Simulation summary

Formula	Symmetry	Theory	Result
Li$_{5}$MnN$_{4}$	Pmmn, orthorhombic	r²SCAN	electron effective mass 1.80 m_e
Ca$_{3}$CoRhO$_{6}$	C2/c, monoclinic	r2SCAN+U	density of states effective mass for electrons 5.9 m_e; effective DOS N$_{c}$ (T = 300 K) 3.6e+20 cm⁻³; E(next same-spin CB) − E(lowest CB) 0.01 eV; m$_{h}$* 5.9 m_e; density-of-states mass m$_{d}$* for holes 5.7 m_e; N$_{v}$ at 300 K 3.4e+20 cm⁻³
VCrAl	C2/m, monoclinic	r²SCAN	V$_{zz}$(V) 3.07 ×10²¹ V/m²; quadrupole asymmetry parameter for vanadium 0.28; magnitude of C$_{Q}$(V) 3.86 MHz; highest nuclear quadrupole resonance frequency of vanadium 0.820 MHz; V$_{zz}$(Cr) -3.59 ×10²¹ V/m²; quadrupole asymmetry parameter for chromium 0.50
MgCrO$_{4}$·11H$_{2}$O	P-1, triclinic	r2SCAN+rVV10	energy above the ground-state hull 3 meV/atom; cohesive energy 3.82 eV/atom; ρ$_{calc}$ 1.61 g/cm³